At the HSE06 level, InAlSb2 [I-42d] shows a net magnetic moment of 0.00 μB per atom.